TiPt2S2Se4 (C2/m) by HSE06+D3(BJ) => lowest zone-center optical phonon frequency (negative if imaginary) -113.2 cm^-1
ZrVAl<sub>2</sub> (P4/mmm, No. 123) by MACE-MPA-0 (machine-learned potential) => lowest zone-center optical phonon frequency (negative if imaginary) 136.6 cm^-1